First-principles data

Calculations on 3R-molybdenum disulphide (+3% [0001] uniaxial strain, lateral dimensions fixed) with GFN1-xTB (tight binding) (remark: doubtful: it relaxed to a cell whose proportions differ from the given one's by over 8%) yield a strain energy of 3.106 meV per atom and a uniaxial stress (tension positive) of 1.714 GPa.
Calculations on tetragonal TiCdLiNaO$_{4}$ [I$\bar{4}$, tetragonal] (+3% biaxial strain parallel to (001)) with PBEsol yield a strain energy of 3.012 meV per atom and an average of the two in-plane principal stresses (tension taken as positive) of 1.194 GPa.
Calculations on CsAlSe3 [Cc] (+1.6% biaxial strain in the (001) plane) with r²SCAN yield a strain energy of 1.036 meV per atom and an average of the two in-plane principal stresses (tension taken as positive) of 0.324 GPa.
With r²SCAN, we obtain for trigonal AlSiCN [P3m1, trigonal] (+3% biaxial strain parallel to (11$\bar{2}$0)) a strain energy of 28.16 meV per atom and an average of the two in-plane principal stresses (tension taken as positive) of 14.14 GPa.